DFT results

1. AlSiSe [R-3m], at 300 K: r²SCAN+rVV10 lattice thermal conductivity κL 27 W/mK, isotopically pure lattice thermal conductivity 30 W/mK, lattice contribution to the thermal conductivity with 100 nm grains 12 W/mK, phononic thermal diffusivity 18 mm²/s, heat capacity at constant volume (Cv) 1.52 MJ/(m³ K), Cv-weighted anharmonic phonon linewidth as % of frequency 0.45
2. SnCoMn2 [Imm2], at 600 K: DFT-r2SCAN (remark: metallic, and in good metals electrons carry most of the heat; the lattice part leaves out scattering by electrons, so may be too high) lattice thermal conductivity κL 2.0 W/mK, isotopically pure lattice thermal conductivity 2.0 W/mK, lattice contribution to the thermal conductivity with 100 nm grains 1.8 W/mK, phononic thermal diffusivity 0.75 mm²/s, heat capacity at constant volume (Cv) 2.71 MJ/(m³ K), Cv-weighted anharmonic phonon linewidth as % of frequency 4.9